A surface Ti atom (bonded to 5 N, and to S of the adsorbate; level with the adsorbate-free surface's top heavy atom; one of 2 alike) beside reacted SF4 (split into FS (on Ti) and 3 × F (on Ti)) on clean TiN(100) surface (areal coverage of 0.86 per square nanometer) was studied in RPBE ΔSCF on r2SCAN+rVV10 geometries (remark: its lab check passed, but had no case like this; its calibration, in a metal, may not carry over; other products may be lower), where its BE(Ti 2p3/2) relative to the Fermi edge with single-line experimental calibration equals 454.95 eV.

Within HSE06, Mg(Si)-S(C) in 4H-silicon carbide (4H polytype, charge +1, spin 1/2, on the quasi-cubic site of C and the quasi-cubic site of Si, about C1 symmetry, nucleus: C with 3 Si at 1.81 to 1.84 Å and 1 Mg at 2.03 Å, 3.54 Å from the atom with the most spin) is found to have an A(¹³C) principal value (smallest in magnitude) of -1.50 MHz, a principal ¹³C hyperfine coupling constant of intermediate magnitude of -1.58 MHz, an A(¹³C) principal value (largest in magnitude) of 38.3 MHz and a part of the ¹³C hyperfine constant a_iso due to core-electron spin polarization of -15.2 MHz.

Cl(i) in tungsten carbide (P-6m2) (another low-energy configuration, substitutional Cl on the C sublattice with the ejected C left off-lattice, Cl with 6 W and 9 C neighbors and 0.05 Å from the closest C site of the perfect crystal) was studied in RPBE on rescaled r2SCAN geometries (remark: not checked against measurements; the small cell strains the interstitial, raising its energy), where its ΔE without ZPE vs. the lowest-energy r2SCAN site (Cl next to 6 W and 9 C, host C off-lattice) equals 0.13 eV.

O(As)-Si(Al) in zinc-blende aluminum arsenide (F-43m) (ground-state structure at each charge state q) was studied in HSE06 (remark: not checked against measurements), where its ε(+/0) − Ev equals 0.67 eV, its pressure coefficient of ε(+1/0) − EV equals -19 meV/GPa and its pressure derivative of the (+1/0) level depth below the conduction-band minimum equals -1 meV/GPa.

Within r2SCAN on r2SCAN+rVV10 geometries, the reaction Ge-Se + HCl → Ge-Cl + H-Se of one molecule with one Ge-Se bond in GeSe in non-crystalline form (search over bonds of this kind, lowest result) (remark: the same calculation in r2SCAN+rVV10 missed its lab check on reaction energies; a learned potential made the glass) is found to have a ΔEr with respect to the isolated gas molecule and the empty glass host (exothermic if < 0) of 0.14 eV.

Within RPBE//rev-vdW-DF2, adsorbed Si3H8 splitting into adsorbed SiH3SiH2 and adsorbed SiH3 on the Si-terminated (10-12) facet of NbSi2, precovered with 7.8 CH3O nm⁻² (surface cell area 1.53 nm²) (remark: not checked against measurements; the surface itself rearranges; an adsorbed state may be short-lived; it may split as it lands; the layer rearranges into a higher form than its reference, and a lower one may exist) is found to have an energy change of the surface reaction, each species adsorbed on its own of 2.40 eV.

Within HSE06+D3(BJ)//r2SCAN+rVV10, Mn₁/h-BN monolayer (single adatom) (remark: the same calculation in r2SCAN+rVV10 missed its lab check on metal adatoms) is found to have an atomic adsorption energy with respect to the isolated atom (negative means binding) of -0.315 eV.

(CH3)3CNH2(a) → (CH3)3CNH(a) + H(a) on the Mo(110) surface with a preadsorbed fluorine density of 10.7 atoms/nm² (surface cell area 1.12 nm²) was studied in harmonic transition-state theory on r2SCAN+rVV10//rev-vdW-DF2 (remark: the same calculation in rev-vdW-DF2 missed its lab check on clean surfaces' barriers; the layer rearranges into a higher form than its reference, and a lower one may exist; the layer has a lower arrangement that the search missed; may be too fast, as any rise to the separated fragments isn't counted), where its log10(k1/s⁻¹), forward step, T = 200 °C equals 3.4, its log10(k1/s⁻¹), forward step, T = 300 °C equals 5.0 and its log10(k1/s⁻¹), forward step, T = 400 °C equals 6.2.

Within r2SCAN on HSE06 geometries, Pd(Hf) in baddeleyite-type hafnium oxide (charge +1, spin 1/2, about C1 symmetry, nucleus: Hf with 7 O at 2.04 to 2.26 Å, 4.73 Å from the atom with the most spin) is found to have a local spin population from Voronoi analysis of 0.000 electrons.

gaseous CuCl(NH2) (name: amidochlorocopper) was studied in binary-encounter-Bethe (BEB) theory on G0W0 levels//ωB97X-D3(BJ) (remark: not checked against measurements), where its ionization rate constant Kiz for Maxwellian electrons at Te = 2 eV equals 2.2e-16 m³/s, its ionization rate constant Kiz for Maxwellian electrons at Te = 3 eV equals 1.8e-15 m³/s, its ionization rate constant Kiz for Maxwellian electrons at Te = 5 eV equals 1.2e-14 m³/s and its ionization rate constant Kiz for Maxwellian electrons at Te = 10 eV equals 6e-14 m³/s.

An ordered monolayer of the carboxylic acid C13H10O2 (R-COOH → RCOO* + H*, R = biphenyl-4-yl, H* on a surface anion) on pristine (10-10) surface of wurtzite ZnO (Γ = 3.98 molecules nm⁻², 2/cell) was studied in rev-vdW-DF2 (remark: this kind of calculation missed its lab check; such tilts were far too large), where its tail tilt ⟨θ⟩ from the surface normal equals 34 degrees.

O(C)-Sn(C) in diamond (carbon) (charge -1, spin 1/2, about C1 symmetry, nucleus: C with 4 C at 1.48 to 1.56 Å, 1.48 Å from the atom with the most spin) was studied in PBEsol on HSE06 geometries, where its ¹³C isotropic hyperfine parameter a_iso equals -16.2 MHz, its anisotropic ¹³C HFC A_aniso (A∥ = A_iso + 2A_aniso) equals 1.75 MHz and its local spin population from Voronoi analysis equals 0.011 electrons.

Within r2SCAN+rVV10, the reaction Si-C + H2S → Si-SH + H-C of one molecule with one Si-C bond in amorphous Si42C10O64 cell representing H-free SiOC with 9 at.% C (reaction at Si having 2 Si–O and 2 Si–C bonds, cleaving a representative 1.88 Å bond to C that is 4-fold coordinated by Si at 87°, 109° and 139° to the cleaved bond) (remark: the glass is a bond-switching model) is found to have a zero-point energy correction to the pre-reaction complex energy (relative to the free gas and the empty glass) of 0.05 eV, a zero-point correction to ETS, with the free gas and the empty glass as reference of 0.00 eV and a change in zero-point energy on reaction (from the free molecule and the empty glass) of 0.17 eV.

A Ga atom (bonded to 4 O; to 5 O without the defect; 3.51 Å from the defect) at interstitial H (charge -1; as a hydroxyl; nearest metals Zn at 2.5 Å, In at 2.6 Å, In at 2.8 Å, In at 2.9 Å and In at 3.3 Å) in a-InGaZnO (In:Ga:Zn = 10:1:1) was studied in HSE06 on r2SCAN geometries (remark: such values missed their lab check; a learned potential made the glass; it may ionize in a larger cell; metals trap two of the electrons, and in HSE06 such forms are almost never as stable as charge +1), where its quadrupole interaction constant C_Q of the ⁷¹Ga nucleus equals -17.3 MHz.

Within ωB97M-V/SMD//B3LYP-D4, the second transition state in the aqueous cleavage of the Si-Si bond of Si(OH)3-SiH2F (a cluster model of silicon) by HF (3 further explicit waters, etchant at 1 mol/L, associative path; at this point: Si-Si breaks) is found to have a Wiberg bond order (WBO) of the silicon–silicon bond to the leaving group of 0.25, an IAO-derived charge of the silicon center of 1.90 e and an IAO charge q(Si) of the leaving atom of 0.27 e.

An O atom (neighbours Ga at 2.03 Å (which has 5 O), In at 2.08 Å (4 O), In at 2.14 Å (6 O); 2.39 Å from the defect) at an O vacancy (charge +2; the missing O was bonded to 4 In; nearest metals In at 2.2 Å, In at 2.4 Å, In at 2.6 Å, In at 2.7 Å and In at 3.5 Å) in amorphous ternary oxide containing indium and gallium in a mole ratio of 2 to 1 was studied in r2SCAN (remark: such values missed their lab check; a learned potential made the glass), where its C_Q(¹⁷O) equals 3.94 MHz and its quadrupolar asymmetry parameter ηQ equals 0.41.

Within r2SCAN, In diffusion by exchange with a vacancy in vanadium aluminum carbide (P63/mmc) (substitutional on the Al site, paired with V_Al) (remark: this method missed its lab check; diffusion in real samples may be far faster) is found to have an Ea for diffusion, equilibrium cv, vs. bulk Al of 3.62 eV.

Within r2SCAN+rVV10, perovskite CaTiO3 with 2 substitutional Gd_Ca and 1 V_Ca in 8 formula units (lowest in energy of the configurations tested, no applied stress, space group Pm) (remark: not checked against measurements) is found to have an avg. bond distance for Gd of 2.405 angstrom, a minimum Gd bond distance d_min of 2.292 angstrom, a CN_eff(Gd) of 7.8, a maximum atomic displacement of Gd relative to its ideal position of 0.34 angstrom, an avg. bond distance for Ca of 2.455 angstrom and a minimum Ca bond distance d_min of 2.290 angstrom.

Within r2SCAN-D4//ωB97X-D3(BJ), the gas-phase abstraction Ru(acac)2(CO)2 + OH → Ru(CH3C(O)CHC(CH2)O)(acac)(CO)2 + H2O (acac: acetylacetonate) (remark: the same calculation in ωB97M-V missed its lab check on transition metals' reaction enthalpies) is found to have a 298 K reaction enthalpy of -106.2 kJ/mol.

Within LAK on r2SCAN geometries, an H atom (neighbours Zn at 1.63 Å (which has 3 O), Zn at 1.73 Å (3 O); nearest O at 2.74 and 2.84 Å) at an O vacancy holding one H (charge +1; as H on metal; the missing O was bonded to 1 Ga and 3 Zn; nearest metals Zn at 1.9 Å, Zn at 1.9 Å, Ga at 2.4 Å, Zn at 3.0 Å and Ga at 3.4 Å) in a-InGaZnO (In:Ga:Zn = 1:3:2) (remark: such values missed their lab check, which had only other elements; a learned potential made the glass; the sign means little, as η is near 1) is found to have a ²H quadrupolar coupling constant (C_Q) of 0.044 MHz and a quadrupolar asymmetry parameter ηQ of 0.98.

Within PBEsol, (Li, Si)-codoped AlN in the rocksalt structure (8.33% and 16.7% of cation sites, respectively) (fully relaxed, single Al36Si8Li4N48 SQS) (remark: the same calculation in r2SCAN+rVV10 missed its lab check) is found to have a ΔE relative to wurtzite of 244.7 meV per formula unit.

Nb on Sc's site in ScAl7N8 (Cm) (an ordered alloy) was studied in r2SCAN, where its nearest-neighbour Nb–N distance, charge state 0 equals 2.05 angstrom, its displacement of Nb from the lattice site in charge state 0 equals 0.22 angstrom, its nearest-neighbour Nb–N distance, charge state -1 equals 2.07 angstrom and its displacement of Nb from the lattice site in charge state -1 equals 0.25 angstrom.

BCl3/W2N(001) (clean surface, tetragonal β-Mo2N-type phase) (undissociated, 0.68 molecules/nm²) was studied in r2SCAN+rVV10 (remark: this method missed its lab check; the surface is metastable, as it has a lower form), where its adsorption energy, negative when adsorption is favourable equals -2.96 eV.

Within r2SCAN, the 11 non-hydroxyl O atoms (those within 4 Å of the defect) at interstitial H (charge -1; as a hydroxyl; nearest metals In at 2.7 Å, Zn at 2.7 Å, Ga at 2.8 Å, Zn at 2.8 Å and Zn at 3.3 Å) in a-InGaZnO (In:Ga:Zn = 5:1:6) (remark: not checked against measurements; a learned potential made the glass; it may ionize in a larger cell; metals trap two of the electrons, and in HSE06 such forms are almost never as stable as charge +1; without the cell's charged background, about 0.2 eV higher per unit of positive charge) is found to have an average O 1s XPS binding-energy shift (initial-state approximation, referenced to the same atoms without the defect) of -0.02 eV.